We ran Stillinger-Weber (force field) on HgZnSSe (space group P222<sub>1</sub>) and found that its bulk modulus is 70 GPa.
When TiTaIn<sub>2</sub> (space group P4/mmm) is calculated with DFT (PBEsol), the bulk modulus is 131 GPa.
We ran DFT (PBEsol) on Cu<sub>4</sub>Al<sub>3</sub> (space group R-3) and found that its bulk modulus is 138 GPa.
We ran DFT (PBEsol) on La<sub>4</sub>BBrCl<sub>4</sub> (space group C2/m) and found that its bulk modulus is 20 GPa.